Calculated properties

zinc-blende CdS, under +4.5% shear between [110] and [001]; r2SCANh; calculated smallest direct gap: 2.014 eV; vs measured: unstrained CdS (sphalerite, F-43m): band gap = 2.4 eV